DFT results

Task: estimate the Boltzmann equation in r2SCAN+rVV10 result for GeIr2Te3 in P21 (temperature: 300) (remark: without scattering by electrons).
Answer: direction-averaged lattice thermal conductivity κ_L at 300 K from dispersion-corrected r2SCAN 15.2 W/mK, r2SCAN BTE phonon thermal conductivity κ_ph in the direction of poorest heat conduction at 300 K 14.02 W/mK and max-to-min anisotropy ratio of the phonon thermal conductivity at 300 K from r²SCAN BTE calculations 1.14

Q: What does r2SCAN give for OsB4 in P4_2/nmc (temperature: 300)?
A: The κ_ph ∥ c (300 K, BTE, r2SCAN) is 73.65 W/mK.

Task: estimate the r2SCAN, from the optical spectrum result for SrCuO3 in Pm-3m.
Answer: free-carrier plasma energy 4.86 eV

Task: estimate the r2SCAN, for the best-conducting or the mean polarisation result for BaBi2 in I4/mmm (remark: above a zero of ε1 at 4.68 eV that is too damped to count).
Answer: ħω_p of the lowest plasmon (most conductive polarisation or polarisation average) 10.54 eV

Task: estimate the a switching path (energies and Berry phases in r2SCAN) result for MgZnO2 in P3m1.
Answer: ideal polarisation reversal field 16.5 MV/cm

Q: What does r2SCAN give for L12 FePd3?
A: The crystal density is 10.83 g/cm³, the decomposition energy (negative if stable) is 2 meV per atom, the E_coh per atom is 4.40 eV/atom and the Fermi-level density of states is 0.46 per eV per atom.

Q: What does r2SCAN give for the (112) surface of Hf2ZnGe2As2 in P-4m2?
A: The specific surface energy is 1.13 J/m^2.

Task: estimate the HSE06 with independent particles, at long wavelengths result for YCr(BO3)2 in R-3.
Answer: static-limit birefringence Δn(0) at the HSE06 independent-particle level 0.072 and zero-frequency refractive index n(0) from HSE06 bands in the IPA 1.82

Q: What does r2SCAN give for Ac4IrCSeI in Pm?
A: The crystal density is 8.33 g/cm³, the decomposition energy (negative if stable) is 53 meV per atom, the E_coh per atom is 5.25 eV/atom and the Fermi-level density of states is 0.21 per eV per atom.

Q: What does r2SCAN give for the (231) surface plane of Mg4In in I4/m?
A: The WF is 3.79 eV.

Q: What does r2SCAN give for the (321) surface plane of PtHg4 in Im-3m?
A: The specific surface energy is 0.70 J/m^2.

Q: What does Meep, on r2SCAN with the gap of G0W0@r2SCAN give for orthorhombic ZnSnN2 in Pna2_1 (gap: G0W0, wavelength: 193, period: 100, width: 30, height: 150)?
A: The wire-grid PER at 193 nm is 35.5 dB and the wire-grid polarizer transmittance at 193 nm is 27 %.

Q: What does HSE06 give for YScO2(O2) in Cm?
A: The theoretical energy band gap is 5.50 eV.

Q: What does r2SCAN give for the (110) surface plane of LaAcAl2O6 in Fm-3m?
A: The VBM depth below vacuum is 6.21 eV.

Q: What does r2SCAN give for MgZnSbI in P-3m1?
A: The net magnetic moment μ is 0.00 μB per atom.

Task: estimate the Boltzmann equation in PET-MAD, on a structure that the potential relaxed and DFT didn't result for roquesite (CuInS2) (temperature: 300).
Answer: average lattice thermal conductivity at 300 K from the Boltzmann transport equation with a machine-learned potential 6.65 W/mK, κ_L along the highest-κ_L direction (BTE, MLIP, 300 K) 6.83 W/mK, lowest directional lattice thermal conductivity at 300 K from the Boltzmann transport equation with a machine-learning interatomic potential 6.56 W/mK, ratio of largest to smallest principal lattice thermal conductivity at 300 K from the phonon Boltzmann equation with a machine-learnt potential 1.04, directionally averaged lattice thermal conductivity κ_L of the isotopically pure crystal at 300 K from the phonon BTE with an ML potential 6.67 W/mK and average fractional linewidth Γ/ω at T = 300 K from the phonon BTE with an ML potential 2.44 %
Measurements on it find a thermal conductivity of 0.037 W/(cm K), or 3.7 W/(m K) (chalcopyrite).

Q: What does AMSET (on r2SCAN's bands) give for MgIn2Te4 in I-4 (wavelength: 430, thickness: 400, diameter: 20, bias: 0.8, gap: G0W0, bands: semilocal)?
A: The electron mobility (μ_e) in the PD is 241.6 cm²/Vs and the μ_p in the photodiode is 38.1 cm²/Vs.

Task: estimate the r2SCAN+rVV10 result for Na2InGaSn4 in P2_1.
Answer: bulk modulus B 40 GPa

Q: What does r2SCAN give for the (110) surface plane of Co2MnSn in Fm-3m?
A: The WF is 4.48 eV.

Q: What does r2SCAN give for LaNF in C2/m?
A: The atomic volume is 16.0 Å^3/atom.

Q: What does r2SCAN give for ZrCoSb in P63mc?
A: The net magnetic moment μ is 0.00 μB per atom.

Task: estimate the optB86b-vdW result for ZrCl2 in P6_3/mmc.
Answer: crystal density 4.21 g/cm³ and decomposition energy (negative if stable) -115 meV per atom

Task: estimate the r2SCAN result for LiZn5N4 in P-42m.
Answer: bulk modulus B 129 GPa

Q: What does a fit to the RPA's screening (on r2SCAN's bands) give for CaNiO3 in Cmcm?
A: The screening parameter is 1.43 Å⁻¹.

Task: estimate the r2SCAN+rVV10 result for Sc2GeTe in R-3m.
Answer: net magnetic moment μ 0.00 μB per atom

Task: estimate the r2SCAN result for the (10-1) surface plane of Cs2RbHf3Ge3SbO16 in Cc.
Answer: specific surface energy 0.79 J/m^2

Task: estimate the HSE06 result for Sr3Ta2O8 in C2/c.
Answer: E_f -3.07 eV/atom

Task: estimate the r2SCAN result for Cu3Hg2Ga3Sn4Se16 in P-4.
Answer: theoretical energy band gap 0.47 eV

Q: What does r2SCAN+D4 give for GeO(SeO3) in Pnma (remark: without LO-TO splitting)?
A: The maximum zone-center phonon frequency (no LO-TO splitting) is 914 cm⁻¹.

Task: estimate the r2SCAN result for HfZr2TiPt4 in Pm.
Answer: shear modulus G 53 GPa and Young's modulus (Y) 146 GPa

Task: estimate the r2SCAN result for the (20-1) surface plane of Mg2SnTa2O9 in C2/c.
Answer: specific surface energy 1.24 J/m^2

Q: What does HSE06 give for zinc blende Ge0.5Si0.5?
A: The theoretical direct band gap is 2.50 eV, the theoretical E_g^SOC is 1.04 eV, the crystal density is 3.91 g/cm³ and the decomposition energy (negative if stable) is 18 meV per atom.
As measured, Ge0.5Si0.5 (alloy, amorphous) has an optical gap of 1.45 eV (film, hydrogenated a-Si,Ge:H, about 50 at.% Ge, glow discharge, Tauc plot).